Computed values

Compound & Symmetry & Case & Method & Remark & Result \\
\hline
polar orthorhombic (Pca21) Hf0.5Zr0.5O2 with uncompensated vacancies on 3.12% of the O sites & - & (111) film at -2% biaxial strain, one quasi-random Hf16Zr16O62 cell, single domain, axis 1 the long one and 3 along the polarization as counted from fluorite & r2SCAN+rVV10 & not checked against measurements & elastic constant C11 426 GPa; elastic constant C22 399 GPa; elastic constant C33 342 GPa; elastic constant C23 129 GPa; elastic constant C13 132 GPa; elastic constant C12 183 GPa \\
diamond cubic Si & Fd-3m & Ca_{i}, lowest formation energy configuration for each q & r2SCAN & the spin is unsure; one charge would lose its carrier to a band & donor level (0/+1) above Ev 0.80 eV; rate of change with pressure of ET − EV for the (+1/0) level -18 meV/GPa; rate of change with pressure of EC − ET for the (+1/0) level 0 meV/GPa \\
coincidence interface of Al3Sc(111) with N-terminated TiN(111) & - & 1:4 coincidence cell, rotation angle 0°, TiN strained by -3.4% and -3.4% & PBEsol & the same calculation in r2SCAN missed its lab check; an idealized interface; the partner is strained, as a thick film wouldn't be; the parted face is only metastable & work of adhesion per unit area 5.29 J/m2 \\
Al(C2H5)2Cp adsorbed on Al-terminated Al3Ta(110) & - & - & r2SCAN+rVV10//rev-vdW-DF2 & the same calculation in rev-vdW-DF2 missed its lab check on binding energies; some starts fell apart, so it may be short-lived & Gibbs adsorption energy within the harmonic approximation at 200 °C and 10 Pa 0.51 eV; Gibbs adsorption energy within the harmonic approximation at 300 °C and 10 Pa 0.79 eV; Gibbs adsorption energy within the harmonic approximation at 400 °C and 10 Pa 1.06 eV \\
freestanding Hf0.5Zr0.5O2 membrane with (112) faces and 12 cation layers, derived from the tetragonal P42/nmc polymorph & - & Miller indices referred to a 3.6 × 3.6 × 5.2 Å cell, alternating Hf and Zr planes, clean surface & LDA on r2SCAN+rVV10 geometries & not checked against measurements & polymorph energy of the bulk from which the slab was cut, measured from the monoclinic (P21/c) bulk 84.7 meV per cation \\
amorphous indium-gallium oxide (3:1 In:Ga) & - & In atom (neighbours O at 2.04, 2.06, 2.12, 2.19 and 2.32 Å; nearest metal In at 3.26 Å; 6.12 Å from the defect) at an O vacancy holding one H (charge 0; as H on metal; the missing O was bonded to 2 In and 2 Ga; nearest metals Ga at 2.0 Å, In at 2.3 Å, Ga at 2.4 Å, In at 2.4 Å and Ga at 3.4 Å) & HSE06 on r2SCAN geometries & not checked against measurements; a learned potential made the glass; it may ionize in a larger cell; this method's Ga and In couplings were 30 to 70% too small in two measured radicals; the isotropic part lacks core polarization; this form is never the stable one in HSE06 & isotropic hyperfine parameter a for In-115 103 MHz; weakest principal hyperfine coupling to the indium-115 nucleus 99.0 MHz; principal hyperfine parameter Aii of ¹¹⁵In (second largest in magnitude) 100 MHz; principal value of A(¹¹⁵In) with the largest magnitude 109 MHz \\
bare (101) surface of anatase TiO2 & - & ordered monolayer of the carboxylic acid C13H26O2 (R-COOH → RCOO* + H*, R = dodecyl, H* on a surface anion), grafting density 5.17 molecules/nm², 2 per simulation cell & BEEF-vdW on rev-vdW-DF2 geometries & this kind of calculation missed its lab check; such changes were mostly too negative & vacuum level shift ΔE_vac on coating, excluding band bending -0.94 eV \\
CH2NC on Ni/Si-terminated NiSi(111) & - & - & rev-vdW-DF2 & - & nearest surface Ni distance from adsorbate C 1.90 Å; nearest surface Si distance from adsorbate C 1.90 Å; nearest surface Si distance from adsorbate N 1.87 Å; length of the longest C-N bond within the adsorbed species 1.46 Å; d(C–H) in the adsorbate 1.10 Å \\
TiI4 on (131)-oriented C54 TiSi2 with a mixed Si/Ti terminating layer (crystal axes chosen so that a < b < c) & - & - & rev-vdW-DF2 & some starts fell apart, so it may be short-lived & nearest surface Si distance from adsorbate Ti 2.50 Å; d_min(Ti_ads-Ti_surf) 3.09 Å; nearest surface Si distance from adsorbate I 2.90 Å; nearest surface Ti distance from adsorbate I 2.73 Å; length of the longest Ti-I bond within the adsorbed species 3.07 Å \\
monoclinic ZrO2 & P21/c & interstitial H next to interstitial H, charge +1, spin 1/2, about C1 symmetry & DD-PBE0 on HSE06 geometries & this charge is never the stable one & total hydrogen spin population 0.01 electrons; total oxygen spin population 0.29 electrons; total zirconium spin population 0.69 electrons \\
isolated slab with 8 metal-atom layers built from bulk P21/c HfO2 in the (110) orientation & - & 1 H2O(ads) per side per cell, cell area 38 Å² & PBEsol on r2SCAN+rVV10 geometries & not checked against measurements & E_rel w.r.t. monoclinic P21/c bulk and H2O(g) at 0 K 214.1 meV per cation \\
wurtzite GaN & P63mc & Fe on Ga's site next to a vacancy of N, charge +3, spin 5/2, about C3v symmetry, nucleus: Fe with 4 N at 1.90 to 2.33 Å and 3 Ga at 2.71 Å, part of the defect and with the most spin & PBEsol on HSE06 geometries & - & spin-up minus spin-down electron count in the atom's Voronoi cell 3.742 electrons \\
a-InGaZnO4 model prepared by cooling at 270 K/ps & - & O atom (bonded to 1 In, 1 Ga and 1 Zn; 3.99 Å from the defect) at an O vacancy holding one H (charge -1; as H on metal; the missing O was bonded to 2 In and 1 Ga; nearest metals Ga at 1.6 Å, In at 2.1 Å, In at 2.7 Å, Ga at 3.5 Å and Ga at 3.6 Å) & r2SCAN & such values missed their lab check; a learned potential made the glass; it may ionize in a larger cell; metals trap two of the electrons, and in HSE06 such forms are almost never as stable as charge +1 & electric quadrupole coupling constant C_Q of the O-17 nucleus 4.80 MHz; electric field gradient asymmetry parameter 0.62 \\
clean Mo(110) surface & - & surface Mo atom (bonded to 10 Mo, and to F of the adsorbate; level with the adsorbate-free surface's top heavy atom; one of 3 alike) beside adsorbed atomic F, at a coverage of 0.89/nm² & r2SCAN+rVV10 & - & minimum Mo–Mo bond length 2.65 Å; largest bond length d(Mo–Mo) 3.16 Å; bond length between surface Mo and adsorbate F 2.29 Å \\
Al2PtLi & Fm-3m & - & PBEsol + Boltzmann transport with electron-phonon scattering & the same calculation in r2SCAN missed its lab check & resistivity due to electron-phonon scattering at 295 K 6.25 μΩ cm; λ_mfp at 295 K, from ρλ/ρe-ph 17.0 nm \\
CO on Co/Si-terminated CoSi(100) & - & - & r2SCAN+rVV10//rev-vdW-DF2 & the same calculation in rev-vdW-DF2 missed its lab check on binding energies; the slab's lower magnetic state isn't used & Gibbs adsorption energy within the harmonic approximation at 200 °C and 10 Pa -1.10 eV; Gibbs adsorption energy within the harmonic approximation at 300 °C and 10 Pa -0.87 eV; Gibbs adsorption energy within the harmonic approximation at 400 °C and 10 Pa -0.64 eV \\